formula & case & method & remark & (+2/+1) charge transition level above the VBM of amorphous HfO$_{2}$ [eV] & (+1/0) charge transition level above the VBM of amorphous HfO$_{2}$ [eV] & (0/-1) charge transition level above the VBM of amorphous HfO$_{2}$ [eV] \\
\hline
V_O–N complex near the a-HfO$_{2}$/a-SiO$_{2}$ interface & at a depth of 2.0 Å in amorphous HfO$_{2}$ from interface 1 & r2SCAN & one site in one model; a metastable level in HSE06; the glass itself may hold the carrier; the same calculation in HSE06 missed its lab check & 0.85 & 0.76 & 0.52 \\